compound, symmetry, case, theory, remark, result
wurtzite AlN, P63mc, "Ca on Al's site next to interstitial H, net spin 0 μB at charge 0 and 1 μB at charge -1, in a metastable form at charge -1", HISS + one-dimensional multiphonon theory with HSE06 coupling, "one charge is never the lowest (negative U); one vibration describes it poorly; the carrier changes its orbital on the way; other routes probably dominate; such values missed their lab check badly, and real capture can be far faster", "direct multiphonon hole capture cross-section at 300 K, charge state -1 1.8e-20 cm²"
hexagonal gallium nitride, -, "(Mn(Ga) + Mg(Ga)) complex, charge 0, spin 3/2, about Cs symmetry, nucleus: N with 1 Mn at 1.81 Å, 2 Ga at 1.97 to 1.98 Å and 1 Mg at 2.12 Å, 1.81 Å from the atom with the most spin", r2SCAN on HSE06 geometries, -, CQ(¹⁴N) 1.50 MHz; local spin population from Voronoi analysis -0.043 electrons
NbSi2, P6222, interstitial Ru, DFT-r2SCAN, not checked against measurements, E_sol(Ru) vs. bulk Ru 2.43 eV
reaction Ru(chd)(CO)3* → Ru(CO)3* + chd* on Al-terminated RuAl(100) precovered with 1.9 CH3CH(CH2)CH3 per nm², -, "1.61 nm² cell, chd: 1,3-cyclohexadiene", r2SCAN+rVV10//rev-vdW-DF2, the same calculation in rev-vdW-DF2 missed its lab check on clean surfaces' barriers; a lower path may have been missed; any barrier to entering the layer is left out; DFT didn't follow the whole path, apparent activation energy relative to the gas-phase reactant -0.70 eV